Calculated properties

the Kr + Zr system (two neutral atoms in free space) (most stable electronic state found within the spin-unrestricted approach) was studied in scalar-relativistic CCSD(T) (remark: unlike r2SCAN's), where its net number of unpaired spins (2.6 Å apart) equals 2, its net number of unpaired spins (2.8 Å apart) equals 2 and its net number of unpaired spins (3 Å apart) equals 2.